Simulation summary

| crystal | symmetry | functional | result |
|---|---|---|---|
| YPt2Ag | I4/mmm | M06-SX | calculated bandgap 0.00 eV |
| Sr3Ca5Ru2N8 | P1, no. 1 | PBEsol | formation energy per atom -0.64 eV per atom |